DFT results

Crystal  Symmetry  Method  ΔH_f [eV per atom]
Ge₃S₂Te  P3̄m1  PET-MAD-S 1.6 (machine-learned potential)  -0.08
yttrium copper telluride YCuTe₂  P3m1  PET-OMAD-S (machine-learned potential)  -0.88